Calculated properties

crystal  case  method  remark  segregation energy from its most stable site in bulk Cu (negative if bound) [eV]
interstitial C atom at the boundary between fcc Cu grains meeting on (1 4̄ 1)/(1̄1 4̄ 5), asymmetric Σ27, 35.4°  65 sites prescreened with a machine-learned potential, this one at rank 22 from the most stable, 1.23 solute atoms per square nanometre  RPBE  not checked against measurements  -0.47